First-principles data

dissociation of adsorbed COOH into CO2* and H* on Si-terminated NbSi2(10-12)
functional: harmonic transition-state theory on optB88-vdW//rev-vdW-DF2
remark: the same calculation in rev-vdW-DF2 missed its lab check on barriers
log10 of the forward rate coefficient in s⁻¹ at 200 °C: 6.8
log10 of the forward rate coefficient in s⁻¹ at 300 °C: 7.9
log10 of the forward rate coefficient in s⁻¹ at 400 °C: 8.7

wurtzite AlN with Mg on 16.7% of the cation sites and Ta on 8.33% of the cation sites, (0001) film at -1% biaxial strain, one quasi-random Al36Mg8Ta4N48 cell
functional: r²SCAN+rVV10
mean qB(Al): 2.50 e
mean qB(Mg): 1.69 e
mean qB(Ta): 2.50 e
mean qB(N): -2.36 e

CH3C(CH2)(CH3)N on the Si-terminated (110) surface of Mo3Si
functional: optB88-vdW//rev-vdW-DF2
remark: the same calculation in rev-vdW-DF2 missed its lab check
E_f [CH4(g)/NH3(g)/H2(g) reference]: 2.11 eV

tetragonal (P42/nmc) Hf0.5Zr0.5O2, clamped to the polar phase's (001) plane at -1% biaxial strain, in its own lowest orientation, one quasi-random Hf16Zr16O64 cell
functional: r²SCAN+rVV10
remark: not checked against measurements
min(apc, bpc, cpc): 4.989 Å
middle pseudocubic lattice parameter: 5.084 Å
length of the longest pseudocubic cell edge: 5.198 Å